| compound | symmetry | theory | remark | piezoelectric stress constant (e14) [C m⁻²] |
|---|---|---|---|---|
| Zn4Se3S | P-43m | r2SCAN meta-GGA | signs depend on the cell's orientation | -0.03 |